One impact of a neutral 50 eV Ar atom on H-terminated Si(111) with 5.2 H per nm² replaced by F (normal-incidence trajectory, lateral offset 1.28 Å from F (1.6 Å above top) and 1.25 Å from Si (0.1 Å below top), T = 0 K) was studied in r2SCAN molecular dynamics (remark: not checked against measurements; a longer run might end differently; one trajectory, not a mean), where its relaxed depth of the Ar that stays (below the host's highest atom, negative above it) equals 3.0 Å, its distance from the Ar that stays to the nearest Si atom (after relaxing) equals 2.95 Å, its number of the slab's bonds left broken (between the atoms that remain, after relaxing) equals 9 and its number of new bonds in the slab (between the atoms that remain, after relaxing) equals 11.